Computed values

VMo2GeSi5 (Cm), (010) surface, 6.8 Å film | r²SCAN | calculated energy gap: 0.00 eV